First-principles data

Within LDA, double perovskite OsCuBa₂O₆ is found to have an electronic density of states near the Fermi level (within about 0.2 eV) of 0.828 states/eV per atom, a spin polarisation near the Fermi level of 23.88 % and a max. atomic spin moment ms of 0.405 μ_B. Within TM, Y4Ir3Au in P4/mmm (+3% uniaxial strain along [100]) is found to have an electronic density of states near the Fermi level (within about 0.2 eV) of 0.479 states/eV per atom. NbZrCN in Pmma, #51 ((001)-plane biaxial strain: -0.5%) was studied in HSE06, where its electronic density of states near the Fermi level (within about 0.2 eV) equals 0.154 states/eV per atom. Nb₃C₂ in Cmcm, #63 was studied in LDA, where its electronic density of states near the Fermi level (within about 0.2 eV) equals 0.400 states/eV per atom.